HSE06-D3(BJ) on r2SCAN+rVV10 geometries predicts that one F atom on free-standing monolayer h-BN with a single N vacancy (the relaxed defect's two sides differ, and one is called the upper, at the transition state for passing through) has a largest counter-aligned local moment, magnitude within its PAW sphere of 0.37 μ_B, a m_max in the PAW sphere of 0.37 μ_B and a calculated gap between the highest occupied and lowest unoccupied states at Γ for a sheet supercell of 71 atoms of 3.05 eV.